Computed values

r2SCAN run on zinc-blende GeSi (space group F-43m), I on Ge's site (remark: this charge state isn't settled) finished: net atomic charge of I from Bader analysis, defect charge state +1 = -0.28 e, net atomic charge of I from Bader analysis, defect charge state -1 = -0.44 e
r2SCAN run on diamond-cubic Ge (space group No. 227), substitutional I atom finished: net atomic charge of I from Bader analysis, defect charge state +2 = -0.21 e, net atomic charge of I from Bader analysis, defect charge state +1 = -0.20 e, net atomic charge of I from Bader analysis, defect charge state 0 = -0.24 e
r²SCAN+rVV10 run on tellurantimony (Sb2Te3), I dopant on a Te site, Wyckoff position 6c, coordinated by 3 Sb at an average distance of 3.00 Å finished: net atomic charge of I from Bader analysis, defect charge state +1 = -0.39 e
r2SCAN run on zinc-blende AlAs, I dopant on an As site finished: net atomic charge of I from Bader analysis, defect charge state +2 = -0.85 e, net atomic charge of I from Bader analysis, defect charge state +1 = -0.83 e, net atomic charge of I from Bader analysis, defect charge state 0 = -0.84 e